{"formula": "bare monoclinic HfO2(-111)", "case": "Hf atom (bonded to 4 I, and to 2 O of the surface) of intact adsorbed HfI4, coverage 0.76 per nm²", "xc": "PBEsol ΔSCF on r2SCAN+rVV10 geometries", "remark": "not checked against measurements; less sure for a transition metal in a compound", "ΔEB(Hf 4f7/2) relative to Hf bound to 4 I in HfI₄(g) [eV]": -1.44}